First-principles data

crystal	space group	system	functional	remark	result	measured
paraelectric antimony sulphoiodide	Pnma	-	LDA	doubtful	harmonic mean of the directional hole effective masses 0.477 m_0	-
CdPbS2	R-3m	in the unit cell of PbCdSe2	PBEsol	-	average nearest-neighbour interatomic distance 2.887 Å; average of the 6 shortest interatomic distances from the S site 2.937 Å	-
CsGeI2Br	Pmmm	+1% uniaxial strain along [100]	PBE	-	lattice parameter a 4.522 Å; b 5.523 Å; c-axis length 8.184 Å; mass per unit volume 4.381 g/cm³; average nearest-neighbour interatomic distance 3.154 Å; shortest center-to-vertex distance in the Br coordination polyhedron 2.762 Å	-
C11b NbSi2	I4/mmm	-	PBEsol	-	N(E) within ~0.2 eV of E_F 0.311 states/eV per atom; mean Fermi speed 6.808 10⁵ m/s	-
hafnium zirconate (HfZrO4)	P2_1/m	+2.4% (010) biaxial strain	PBE	-	volume 11.7 Å³/atom	-
Mn4O3S3	R32	-	PBE	-	volume 13.2 Å³/atom	-
Ti2LaSbO6	Cm	-	PBE	doubtful: it includes the strain energy of another functional's geometry	enthalpy of formation -2.65 eV per atom	-
Sc4GeAlC2	P-6m2	-	LDA	-	N(E) within ~0.2 eV of E_F 0.468 states/eV per atom	-
dimercury dichloride (HgCl)	I4/mmm	+2% (100) biaxial strain	LDA (VWN)	doubtful	harmonic mean of the directional hole effective masses 0.873 m_0	-
Pb3ZrTi2O9	Cmm2	-	PBE	-	calculated band gap 2.12 eV	-
PbSnGe3SiN8	Pm	-	PBE	-	calculated band gap 0.61 eV	-
RhAuPb4	I422	+2% biaxial strain in the (001) plane, other dimensions held	PBE	-	N(E) within ~0.2 eV of E_F 0.584 states/eV per atom; E_strain 8.226 meV/atom; mean biaxial stress (tension positive) 2.659 GPa	-
Ni3Co	R-3m	-	PET-OMat-S (machine-learned potential)	-	C44 82.01 GPa; Voigt-Reuss-Hill Poisson ratio ν_VRH 0.288; v_L (polycrystal) 6.008 km/s; polycrystalline transverse sound velocity 3.276 km/s; Debye temperature Θ_D from the average sound velocity 492.6 K	-
SnSi2O6	C2	-	PBEsol	-	volume 14.1 Å³/atom	-
Al4In4ScY3N12	P3m1	-	PBEsol	-	volume 11.5 Å³/atom	-
wurtzite cadmium(II) selenide	-	+1% [0001] uniaxial strain	PW91	-	calculated smallest direct gap 0.464 eV	unstrained CdSe (hexagonal, P63mc): band gap = 1.7 eV
TaVO5	Pmn21	+0.8% biaxial strain in the (010) plane	PBE	-	E_strain 1.644 meV/atom; mean biaxial stress (tension positive) 2.423 GPa	-
VTa3	P2/m	-	PBEsol	-	calculated band gap 0.00 eV	-
Mo6PtSi	Pm-3	-	PET-OMAD-S (machine-learned potential)	without LO-TO splitting	highest-frequency Γ mode without LO–TO splitting 318 cm^-1	-
Nb2SrBaO6	P4/mmm	-	PBEsol	-	enthalpy of formation -3.00 eV per atom	-
GaVCGe	R3m	-	PET-OMat-S (machine-learned potential)	without LO-TO splitting	highest-frequency Γ mode without LO–TO splitting 750 cm^-1	-
SiGe	P6_3/mmc	-	PBEsol	-	N(E) within ~0.2 eV of E_F 0.367 states/eV per atom; modulus of rigidity (Hill average) 28.40 GPa; Young's modulus E in the Hill approximation 76.36 GPa; ΔE relative to P3m1 252.9 meV/atom; Voigt-Reuss-Hill Poisson ratio ν_VRH 0.344; v_L (polycrystal) 5.047 km/s	-
Mo4S7Se	Pm	(001)-plane biaxial strain: -4.5%, cell clamped out of plane	PBE+D3(BJ)	-	average nearest-neighbour interatomic distance 2.380 Å; shortest center-to-vertex distance in the Se coordination polyhedron 2.497 Å; maximum first-shell Se–neighbour separation r_max 2.497 Å	-
α-BiI	C2/m	+3.6% shear strain between [010] and [100]	r2SCAN+D3(BJ)	-	average nearest-neighbour interatomic distance 3.073 Å; shortest center-to-vertex distance in the Bi coordination polyhedron 3.021 Å; maximum first-shell Bi–neighbour separation r_max 3.136 Å	-